## trigonal S (P3$_1$21)
PET-OMat-S (machine-learned potential) results
shear modulus (Hill average): 3.81 GPa
Young's modulus (Hill average): 9.32 GPa
elastic constant C11: 2.64 GPa
elastic constant C12: 0.07 GPa
elastic constant C13: 0.00 GPa
elastic constant C33: 83.22 GPa
experiment: S (Fddd): Young's modulus = 19.5 GPa; S (amorphous, glassy): shear modulus = 2.1 GPa (273 K)

## tetragonal Ta$_2$MnFe (P4/mmm)
PET-OMat-S (machine-learned potential) results
shear modulus (Hill average): 85.61 GPa
Young's modulus (Hill average): 226.7 GPa
elastic constant C11: 352.7 GPa
elastic constant C12: 146.1 GPa
elastic constant C13: 148.7 GPa
elastic constant C33: 341.1 GPa

## Al3Sb2As (I-4m2)
PET-OMat-S (machine-learned potential) results
shear modulus (Hill average): 31.34 GPa
Young's modulus (Hill average): 78.71 GPa
elastic constant C11: 101.1 GPa
elastic constant C12: 21.17 GPa
elastic constant C13: 39.05 GPa
elastic constant C33: 82.22 GPa

## trigonal CoZnO$_2$ (P3m1)
PET-OMat-S (machine-learned potential) results
remark: not the ground state
shear modulus (Hill average): 35.23 GPa
Young's modulus (Hill average): 97.09 GPa
elastic constant C11: 183.3 GPa
elastic constant C12: 119.5 GPa
elastic constant C13: 97.20 GPa
elastic constant C33: 197.2 GPa

## tetragonal ordered Sn$_{0.0625}$Ge$_{0.0625}$Si$_{0.875}$ (P-42m)
PET-MAD-S 1.6 (machine-learned potential) results
shear modulus (Hill average): 50.55 GPa
Young's modulus (Hill average): 125.7 GPa
elastic constant C11: 131.1 GPa
elastic constant C12: 56.73 GPa
elastic constant C13: 57.06 GPa
elastic constant C33: 130.7 GPa

## Sc5GaN6 (C2/m)
PET-MAD-S 1.6+D3(BJ) (machine-learned potential) results
shear modulus (Hill average): 152.3 GPa
Young's modulus (Hill average): 367.5 GPa

## rhombohedral PbAs$_2$Se$_2$Te$_2$ (R-3m)
LDA results
shear modulus (Hill average): 28.17 GPa
Young's modulus (Hill average): 69.76 GPa
elastic constant C11: 106.3 GPa
elastic constant C12: 25.26 GPa
elastic constant C13: 28.86 GPa
elastic constant C33: 47.97 GPa

## trigonal B$_2$AlP$_2$Sb (P3m1)
MACE-MPA-0 (machine-learned potential) results
shear modulus (Hill average): 42.86 GPa
Young's modulus (Hill average): 111.8 GPa
elastic constant C11: 144.0 GPa
elastic constant C12: 64.84 GPa
elastic constant C13: 61.84 GPa
elastic constant C33: 202.0 GPa